Computed values

ordered Mg$_{0.2}$Zn$_{0.8}$Te$_{0.8}$Se$_{0.2}$ [I$\bar{4}$, tetragonal] by HSE06 (remark: doubtful: it includes the strain energy of another functional's geometry) → mixing energy relative to MgZn$_{4}$Se$_{5}$ and MgZn$_{4}$Te$_{5}$ in the I$\bar{4}$ structure 18.06 meV/atom